| Compound | System | Theory | Remark | Length of the new Ge-Br bond in the product [Å] |
|---|---|---|---|---|
| (111) surface of germanium with one F atop every top-layer Ge atom | etch step (*Ge)2GeF2 + Br(g) → (*Ge)GeBrF2 + *Ge• (Br• breaking the Ge-Ge back bond; once the site has reacted with 1 F2), 1.25 nm² cell | r2SCAN+rVV10 | an adsorbed atom starts beneath the surface; its electronic state is in doubt | 2.25 |